Computed values

At the r2SCAN+rVV10 level, intermetallic Sc4TaRu5(110) surface (P4/mmm, tetragonal) shows a γ_surf of 2.5 J/m2.
According to r²SCAN, intermetallic SrAg2Sn2(112) surface (I4/mmm, tetragonal) has a work function φ of 4.1 eV.
According to r²SCAN, intermetallic Nb3Mo3Al2(01-12) surface (R32, rhombohedral) has a γ_surf of 2.6 J/m2.
According to r²SCAN, Hf3BN2 (Immm, orthorhombic) (remark: 96% if the elements aren't told apart) has a Wulff area fraction of the main facet family of 62.4 %.
According to r2SCAN+rVV10, intermetallic Zr2RuGa3 (P6_3/mmc, hexagonal) has a largest local moment of 0.23 μB, a magnetization of 0.09 T, a magnitude of the spin polarization at the Fermi level of 52 % and an energy advantage of parallel spin alignment over the best alternative arrangement of 7 meV per magnetic atom.
At the r²SCAN level, ZrNi4As2 (P42/mnm) shows a crystal density of 8.58 g/cm^3, a decomposition energy (negative if stable) of -14 meV per atom, an E_coh of 4.86 eV/atom and a D(EF) of 0.74 per eV per atom.
At the r²SCAN level, HfCrSi (Pnma) (no spin) shows a calculated E_gap of 0.0 eV.
According to HSE, Ba2CdGe2O7 (P-42_1m, tetragonal) has a calculated E_gap of 4.7 eV.
According to the study of a defect in HSE06 (with r2SCAN's lattice and size correction), the point defect S_Ge in SrHfGeO5 (C2/c, monoclinic) has a donor level below the CBM (HSE06) of 1.62 eV and a HSE06 depth of the defect's deepest level from the nearer band edge of 1.62 eV.
According to r²SCAN, β-Mn-type W3Al2C(210) surface has a work function φ of 4.4 eV.
According to HSE06+D3, BaCu2Se2 (barium copper selenide) (Pnma, orthorhombic) has a magnetic moment per atom of 0.0 μ_B/atom.
At the DD-RSH-CAM with spin-orbit coupling level, Ba2Bi2O5 (barium bismuth oxide) (P2_1/c, monoclinic) shows a calculated Eg^dir − Eg (DD-RSH-CAM) of 0.04 eV.
At the RPBE level, a (0001) slab of TiNb3S6 (titanium niobium sulfide) (P6_322, hexagonal) shows a CO adsorption energy (RPBE) of -1.36 eV.
According to HSE, LaSnO (P-3m1) has a calculated E_gap of 0.0 eV.
According to HSE, YAlC (Cmcm) has a calculated E_gap of 0.0 eV.
According to r²SCAN, WIr4 (R-3m) has a formation energy of 0.0 eV/atom.
At the r²SCAN level, intermetallic Nd2MgNi2(110) surface (P4/mbm, tetragonal) (no spin) shows a γ_surf of 1.1 J/m2.
At the HSE06, as a correction to r2SCAN+U+rVV10 level, the (101) surface of NiTeO4 (P21/c) (atoms: as cut) shows an ionization energy (HSE06) of 8.53 eV and an EA (HSE06) of 5.83 eV.
At the r²SCAN level, Ga35CrN36 (gallium chromium nitride) (Cm, monoclinic) (remark: the magnetic order is undecided) shows a largest local moment of 2.29 μB, a magnetization of 0.04 T and an energy advantage of parallel spin alignment over the best alternative arrangement of 0.0 meV per magnetic atom.
At the r²SCAN level, Sc2InTe (scandium indium telluride) (P6_3/mmc, hexagonal) shows a formation energy of -0.8 eV/atom.
According to r²SCAN, ordered In0.125Ga0.875N (F-43m, cubic) has a magnetic moment per atom of 0.0 μ_B/atom.
According to HSE, Ca3PbS4 (calcium lead sulfide) (Pm-3m, cubic) has a calculated E_gap of 1.5 eV.
According to r2SCAN+rVV10, intermetallic Mg5Rh3 (I4/mmm, tetragonal) (remark: with most of the surface rearranged) has an elongation ratio of the Wulff shape of 1, a flatness of the equilibrium crystal habit of 1.08, a Wulff area fraction of the main facet family of 25 %, a weighted surface energy γ̄ (Wulff shape) of 1.422 J/m2, a formation energy at a particle size of 5 nm of -0.214 eV/atom and an equilibrium morphology sphericity of 0.96.
At the r²SCAN level, a (110) slab of La4Ni3O10 (lanthanum nickel oxide) (I4/mmm, tetragonal) shows a work function φ of 5.1 eV.